First-principles data

amorphous HfO2 on monolayer WSe2, O vacancy (charge 0; 1.5 Å into the amorphous HfO2 from the interface; nearest its centre are Hf at 1.9 Å, Hf at 2.0 Å and O at 2.1 Å) in a stack | PBEsol on HSE06+D3(BJ) geometries (remark: atoms' shifts narrowly missed their lab check; one small model of the interface) | defect-induced initial-state Hf 4f core-level shift for one atom 1.9 Å from the defect center: -0.13 eV | defect-induced initial-state Hf 4f core-level shift for one atom 2.0 Å from the defect center: 0.10 eV | defect-induced initial-state O 1s core-level shift for one atom 2.1 Å from the defect center: 0.81 eV | defect-induced initial-state Hf 4f core-level shift for one atom 2.1 Å from the defect center: -0.08 eV | defect-induced initial-state O 1s core-level shift for one atom 2.5 Å from the defect center: 0.07 eV | defect-induced initial-state O 1s core-level shift for one atom 2.6 Å from the defect center: 0.11 eV
amorphous SiO₂ with an amorphous HfO₂ overlayer, O vacancy with added 2 H (charge +4; 0.3 Å into the amorphous HfO2 from the interface; nearest its centre are H at 2.2 Å, O at 2.3 Å and O at 2.3 Å) in a stack | PBEsol on HSE06 geometries (remark: atoms' shifts narrowly missed their lab check; one small model of the interface; includes a wider rearrangement of the stack; an unsure alignment; the passivant doesn't stay bonded at the defect) | defect-induced initial-state Hf 4f core-level shift for one atom 3.5 Å from the defect center: 0.83 eV | defect-induced initial-state O 1s core-level shift for one atom 4.2 Å from the defect center: 0.91 eV | defect-induced initial-state Hf 4f core-level shift for one atom 4.3 Å from the defect center: 0.79 eV | defect-induced initial-state Si 2p core-level shift for one atom 4.6 Å from the defect center: 1.22 eV | defect-induced initial-state Hf 4f core-level shift for one atom 4.7 Å from the defect center: 0.59 eV | defect-induced initial-state O 1s core-level shift for one atom 5.3 Å from the defect center: 0.99 eV
TiN(111)/Hf₀.₅Zr₀.₅O₂ (orthorhombic)/TiN(111) + 5.6 O/nm², H on O's site (1.9 Å into the orthorhombic Hf0.5Zr0.5O2 from the electrode's outer plane that the polarization points towards; nearest its centre are H at 0.0 Å, Hf at 2.0 Å and Ti at 2.0 Å) in a stack | PBEsol on r2SCAN geometries (remark: atoms' shifts narrowly missed their lab check; one small model of the interface; the oxide has a head-to-head domain wall) | defect-induced initial-state Hf 4f core-level shift for one atom 2.0 Å from the defect center: -0.54 eV | defect-induced initial-state Ti 2p core-level shift for one atom 2.0 Å from the defect center: -0.17 eV | defect-induced initial-state Hf 4f core-level shift for one atom 2.1 Å from the defect center: -0.51 eV | defect-induced initial-state O 1s core-level shift for one atom 2.4 Å from the defect center: -0.13 eV | defect-induced initial-state O 1s core-level shift for one atom 2.5 Å from the defect center: -0.04 eV | defect-induced initial-state O 1s core-level shift for one atom 2.6 Å from the defect center: -0.02 eV
amorphous HfO2 on amorphous InGaZn4O7, O vacancy with added F (charge +1; 1.8 Å into the amorphous HfO2 from the interface; nearest its centre are F at 0.0 Å, Hf at 2.2 Å and Hf at 2.2 Å) in a stack | PBEsol on HSE06 geometries (remark: atoms' shifts narrowly missed their lab check; one small model of the interface) | initial-state Hf 4f BE shift due to the defect for the atom with the lower of 2 distinct values 2.2 Å from its center: 0.26 eV | initial-state Hf 4f BE shift due to the defect for the atom with the higher of 2 distinct values 2.2 Å from its center: 0.43 eV | defect-induced initial-state Hf 4f core-level shift for one atom 2.4 Å from the defect center: 0.29 eV | initial-state O 1s BE shift due to the defect for the atom with the lower of 2 distinct values 2.4 Å from its center: 0.16 eV | initial-state O 1s BE shift due to the defect for the atom with the higher of 2 distinct values 2.4 Å from its center: 0.23 eV | initial-state O 1s BE shift due to the defect for the atom with the lower of 2 distinct values 2.6 Å from its center: 0.14 eV